Simulation summary

We ran r2SCAN on SmCo4B [P6/mmm, no. 191] and found that its plasma frequency is 3.06 eV, its rms Fermi velocity is 3.01 ×10⁵ m/s, its resistivity times mean free path is 18.4 ×10⁻¹⁶ Ω m², its lowest plasma frequency is 2.68 eV, its highest plasma frequency is 3.72 eV and its resistivity times mean free path along best axis is 16.5 ×10⁻¹⁶ Ω m².
When GdCuIn [P-62m, no. 189] is calculated with r2SCAN, the states at the Fermi level is 0.45 per eV per atom.
We ran r2SCAN on Y5Co2Rh [I4/mcm] and found that its largest spin moment within a sphere is 1.21 μB and its best other order less best altermagnet is -42 meV per magnetic atom.
When RbUTaS6 [P312] is calculated with HSE06, the calculated band gap is 1.8 eV.
When Tl5At2Br3 [C2/m, no. 12] is calculated with r2SCAN+rVV10, the formation energy is -0.8 eV per atom.
When Lu3(SeO3)4F [P63, no. 173] is calculated with r2SCAN + spin-orbit coupling, the r2SCAN gap with the coupling is 5.13 eV.
We ran r2SCAN+rVV10 on FrRbTl2Cl8 [I-4, no. 82] and found that its field gradient Vzz (Fr) is 1.29 ×10²¹ V/m², its field gradient's asymmetry (Fr) is 0.00, its field gradient Vzz (Rb) is 0.30 ×10²¹ V/m², its field gradient's asymmetry (Rb) is 0.00, its quadrupole coupling size (Rb) is 0.982 MHz and its highest NQR line (Rb) is 0.491 MHz.
We ran r2SCAN on Ca2Os2O7 [C2] and found that its elastic constant (C46) is 14.0 GPa.